Computed values

OH-terminated amorphous InGaZnO4 (6.9 OH nm⁻²), O atom (bonded to C and Si, and to Ga of the surface) of intact adsorbed Si(OEt)4, coverage 0.86 per nm²
functional: PBEsol ΔSCF on r2SCAN+rVV10 geometries
remark: not checked against measurements; one small patch, and a learned potential made the glass; the surface is metastable, as it has a lower form; partly dissociated, with a bond stretched by over 18%; a bond of the surface opens
shift in oxygen 1s binding energy from that of oxygen bonded to carbon and silicon in tetraethoxysilane vapour: -1.05 eV